Simulation summary

When Na$_{3}$Zn$_{2}$P$_{3}$ (Imma, orthorhombic) (spin-unpolarized) is calculated with DFT-r2SCAN, the E$_{f}$ is -0.46 eV atom⁻¹.

We ran r2SCAN+rVV10 on Cu$_{2}$Sn$_{2}$O$_{5}$ (P4/mmm, tetragonal) and found that its E$_{f}$ is -1.15 eV atom⁻¹.

We ran DFT-r2SCAN on ScIrH3 (P4/mbm) and found that its E$_{f}$ is -0.42 eV atom⁻¹.

When LaSc2Ge3 (P21) is calculated with DFT-r2SCAN, the E$_{f}$ is -0.84 eV atom⁻¹.

We ran DFT-r2SCAN on Fe$_{3}$CoIr$_{2}$ (Cmmm, orthorhombic) and found that its E$_{f}$ is -0.06 eV atom⁻¹.

We ran r2SCAN+rVV10 on Th$_{2}$SbTe (Fm$\bar{3}$m, cubic) and found that its E$_{f}$ is -1.14 eV atom⁻¹.

When V2WO7 (P-1) is calculated with r2SCAN+U+rVV10, the E$_{f}$ is -2.31 eV atom⁻¹.

We ran r2SCAN+rVV10 on SnCF$_{8}$ (P2$_{1}$/c, monoclinic) and found that its E$_{f}$ is -2.34 eV atom⁻¹.

When CrP$_{2}$N$_{5}$ (Imm2, orthorhombic) is calculated with r2SCAN+rVV10, the E$_{f}$ is -0.20 eV atom⁻¹.

We ran DFT-r2SCAN on pyrite-type ReN$_{2}$ and found that its E$_{f}$ is 0.59 eV atom⁻¹.

We ran DFT-r2SCAN on Lu$_{2}$Mn$_{3}$Ru (P6$_{3}$/mmc, hexagonal) and found that its E$_{f}$ is -0.26 eV atom⁻¹.

When Ba3Sb2P4 (P-1) is calculated with DFT-r2SCAN, the E$_{f}$ is -0.92 eV atom⁻¹.

We ran DFT-r2SCAN on TaSi (Cm, monoclinic) and found that its E$_{f}$ is -0.47 eV atom⁻¹.

When Ba3ScRhBi4 (Cm) is calculated with DFT-r2SCAN, the E$_{f}$ is -0.94 eV atom⁻¹.

We ran revTPSS on ScPdAuGa (F$\bar{4}$3m, cubic) and found that its E$_{f}$ is -0.75 eV atom⁻¹.

We ran DFT-r2SCAN on AuGeNbO$_{5}$ (Cm, monoclinic) and found that its E$_{f}$ is -1.79 eV atom⁻¹.

When IrV$_{2}$O$_{5}$ (Pm, monoclinic) is calculated with r2SCAN+U, the E$_{f}$ is -1.97 eV atom⁻¹.

When Tl$_{4}$O(CO$_{3}$) (Pc, monoclinic) is calculated with DFT-r2SCAN, the E$_{f}$ is -1.03 eV atom⁻¹.

When GeN (P-1) is calculated with DFT-r2SCAN, the E$_{f}$ is -0.07 eV atom⁻¹.

We ran DFT-r2SCAN on CsKCoH$_{3}$ (P3m1, trigonal) and found that its E$_{f}$ is -0.15 eV atom⁻¹.

We ran DFT-r2SCAN on BaCr$_{2}$SnS$_{5}$ (P$\bar{1}$, triclinic) and found that its E$_{f}$ is -1.24 eV atom⁻¹.

When CrHf$_{3}$N$_{5}$ (P2$_{1}$/m, monoclinic) is calculated with DFT-r2SCAN, the E$_{f}$ is -1.55 eV atom⁻¹.

We ran DFT-PBEsol on La$_{4}$Cu$_{3}$In$_{5}$ (P$\bar{6}$m2, hexagonal) and found that its E$_{f}$ is -0.39 eV atom⁻¹.

When MnFe$_{2}$O$_{4}$ (Imma, orthorhombic) is calculated with r2SCAN+U, the E$_{f}$ is -1.80 eV atom⁻¹. When MnFe2O4 (cubic, Fd-3m) is measured, the formation enthalpy is -1226 kJ/mol (298 K).

When Sr$_{3}$V$_{2}$MoGe$_{3}$ (Pmmn, orthorhombic) is calculated with DFT-r2SCAN, the E$_{f}$ is -0.37 eV atom⁻¹.

When PtSnS$_{2}$ (I4/mmm, tetragonal) is calculated with r2SCAN+rVV10, the E$_{f}$ is -0.25 eV atom⁻¹.

We ran r2SCAN+rVV10 on OsWSe$_{5}$ (P$\bar{1}$, triclinic) (spin-unpolarized) and found that its E$_{f}$ is -0.32 eV atom⁻¹.

We ran r2SCAN+rVV10 on CsScO$_{2}$ (I$\bar{4}$2d, tetragonal) and found that its E$_{f}$ is -2.97 eV atom⁻¹.

We ran DFT-r2SCAN on Eu$_{3}$Hf$_{3}$Sb$_{4}$ (P$\bar{3}$1m, trigonal) and found that its E$_{f}$ is -0.76 eV atom⁻¹.

When BaSrCu$_{2}$S$_{3}$ (Pmmm, orthorhombic) is calculated with DFT-r2SCAN, the E$_{f}$ is -1.46 eV atom⁻¹.

When TiGeRuO6 (P21/c) is calculated with DFT-r2SCAN, the E$_{f}$ is -2.10 eV atom⁻¹.

When FeCo$_{4}$ (I4/m, tetragonal) is calculated with DFT-r2SCAN, the E$_{f}$ is -0.08 eV atom⁻¹.